DFT results

- monoclinic AlGa4As5(010) surface [Cm], 4.0 Å thick layer: r2SCAN meta-GGA electron affinity 3.64 eV
- 2H-SiC(11-20) surface, 6.2 Å layer with hydrogen surface passivation: HSE06@PBE electron affinity 1.51 eV
- trigonal LuLaO3(11-20) surface [P3m1], 5.6 Å thick layer: PBE0@PBE electron affinity 0.96 eV
- zinc-blende AlN(110) surface, 6.2 Å thick layer: DFT (PBE) electron affinity 3.15 eV; vs lab value: AlN (phase not stated): electron affinity = 1.9 eV (clean surface, approximate)